Within PBEsol, MoRe2O9 [P4/mmm] (-1% (100) biaxial strain) is found to have an atomic volume of 13.2 Å^3/atom. SnCdZn2O4 [Pm] was studied in PBEsol, where its atomic volume equals 13.5 Å^3/atom.